r2SCAN+rVV10 predicts that Pnnm CuSe2(101) on Fm-3m KCl(100) has a minimum interfacial distance of 3.32 Å and an interface dipole of 0.49 eV. r2SCAN+rVV10 gives MnTe(10-12) (P6₃/mmc)/CsO(011) (Immm) a work of separation per unit area of 0.31 J/m², a minimum interfacial distance of 3.92 Å and an interface dipole of 2.11 eV. r2SCAN+rVV10 with HSE06 band edges gives the Bi(01-12) (R-3m)/ZnWO₄(010) (P2/c) contact (remark: this method failed a lab check: a barrier's change between two metals on one substrate) a Schottky barrier height for electrons of 0.49 eV and a Schottky barrier height for holes of 3.86 eV. r2SCAN gives c-BN(001) covered by TaIr₃ an interfacial energy of 4.47 J/m². r2SCAN with HSE06 band edges gives β-Ga₂O₃(010) covered by Ta₂Ni (remark: this method failed its lab check) a Schottky barrier height for electrons of 0.00 eV and a Schottky barrier height for holes of 4.18 eV. r2SCAN+rVV10 gives TiGa₃(112) (I4/mmm)/ZrSi₂(010) (Cmcm) a work of separation per unit area of 3.15 J/m², a minimum interfacial distance of 2.66 Å and a contact potential difference of -0.19 eV. r2SCAN+rVV10 predicts that a Cr(110) coating on N-terminated tungsten carbide-structured TaN(10−12) has an interface separation energy of 3.33 J/m², a Wad (capped at 2γ_metal) of 3.33 J/m², a Young's contact angle of 86 degrees and an interface spacing of 1.34 Å. r2SCAN gives crystalline NbYN2 on amorphous Al2O3 with 7 O/nm² between them (remark: a learned potential made the glass) a work function Φ of the detached electrode of 3.819 eV.